With PBE+D3, we obtain for triclinic Cd8Zn4Se5S3Te4 (space group P1) (remark: doubtful: it includes the strain energy of another functional's geometry) an energy of mixing ΔE_mix (reference states: Cd2ZnSe2Te and Cd2ZnS2Te, both in space group Cm) of -2.488 meV per atom.